TaNi5 (space group F-43m), +2.4% uniaxial strain along [111]
functional: DFT-r2SCAN
volume: 11.7 Å³ per atom

BaPH (space group R3m)
functional: DFT-PBEsol
volume: 23.6 Å³ per atom

VTiCN (space group R3m)
functional: r2SCAN+rVV10
volume: 9.2 Å³ per atom

NiIn$_{2}$ (space group No. 225), +1% biaxial strain in the (001) plane
functional: DFT-r2SCAN
volume: 19.8 Å³ per atom